## trigonal tungsten semicarbide (W₂C) in #162, at 600 kelvin
r²SCAN results
remark: metallic, and in good metals electrons carry most of the heat; by r2SCAN, their part is 16 W/(m K) at 300 K; the lattice part leaves out scattering by electrons, so may be too high
lattice heat conductivity: 6.2 W/(m·K)
k_L (no isotope scattering): 6.4 W/(m·K)
lattice thermal conductivity including grain-boundary scattering (100 nm grains): 4.7 W/(m·K)
lattice contribution to the thermal diffusivity: 2.0 mm²/s
isochoric heat capacity per unit volume: 3.09 MJ/(m³ K)
heat-capacity-weighted anharmonic linewidth (% of frequency): 0.81

## trigonal triniobium octachloride (Nb₃Cl₈) in #164
r²SCAN+rVV10 results
upper limit of the phonon spectrum: 405 1/cm
centroid of the phonon DOS: 219 1/cm
Debye temperature from the first moment of the phonon density of states: 420 K
width of the widest forbidden frequency range between phonon bands: 16 1/cm
vibrational zero-point energy: 40.7 meV/atom
specific heat at constant volume at 298 K: 0.440 J g⁻¹ K⁻¹

## Sr2Ca3Sb4 in P21/c, at 300 K
r²SCAN+rVV10 results
grain-interior phonon thermal conductivity parallel to a at 100 nm grain size: 0.68 W/(m·K)
single-grain lattice thermal conductivity κ_l (b axis, 100 nm grain): 0.71 W/(m·K)
lattice thermal conductivity along the c axis within a single 100 nm grain: 0.67 W/(m·K)

## wurtzite AlSb in P63mc
r²SCAN+rVV10 results
mean on-site force constant Φ_ii of Al: 133 N/m
mean on-site force constant Φ_ii of Sb: 147 N/m